Calculated properties

Within r²SCAN+rVV10, the band of the antisymmetric Si-O stretch of O bonded to two Si (one mode per cell) at the reacting site after the step O-H* + SiH3(NiPr2) → O-SiH3* + HNiPr2 on a-SiO2 with 4.1 surface OH sites per nm² (in-plane cell area of 1.5 nm²) (remark: not checked against measurements; one small patch, and a learned potential made the glass; the product may have lower forms) is found to have an integrated IR absorption intensity per cell, polarised along the surface normal of 120 km/mol.